First-principles data

DD-RSH-CAM predicts that Pt_Hf in ordered Hf0.5Zr0.5O2 [Cmmm, orthorhombic] has a nearest-neighbour distance dNN of Pt (neighbour: O), charge +2 of 1.96 Å, a Pt displacement from the ideal lattice site, charge state +2 of 0.06 Å, a nearest-neighbour distance dNN of Pt (neighbour: O), charge 0 of 2.02 Å, a Pt displacement from the ideal lattice site, charge state 0 of 0.00 Å, a nearest-neighbour distance dNN of Pt (neighbour: O), charge -1 of 2.05 Å and a Pt displacement from the ideal lattice site, charge state -1 of 0.00 Å.